We ran HSE06 on TaIrSi (space group F-43m) (-2.25% biaxial strain in the (001) plane) and found that its theoretical direct gap E_g,dir is 1.661 eV.
We ran optB88-vdW on orthorhombic ordered Al0.25Ga0.75As0.25Sb0.75 (space group Pmm2) and found that its enthalpy of mixing ΔH_mix from the Pmm2 end members Ga4AsSb3 and Al4AsSb3 is -5.631 meV/atom.